Calculated properties

| Crystal | Symmetry | System | Method | Density of states N(E) averaged over approximately EF ± 0.4 eV [states/eV per atom] | Strain-induced change in total energy [meV per atom] | Average in-plane stress (σxx + σyy)/2 (tensile > 0) [GPa] |
|---|---|---|---|---|---|---|
| Zr₃CuAu₂Ga₃Sn₃ | P-1, triclinic | -1% biaxial strain in the (010) plane | HISS | 0.298 | 2.210 | -1.875 |